Q: What does r²SCAN+rVV10 with HSE06 band edges give for the Nb(111) (Im-3m)/BaMg2Sb2(0001) (P-3m1) interface (remark: this method failed a lab check: a barrier's change between two metals on one substrate)?
A: The electron barrier is 0.185 eV and the hole barrier is 0.981 eV.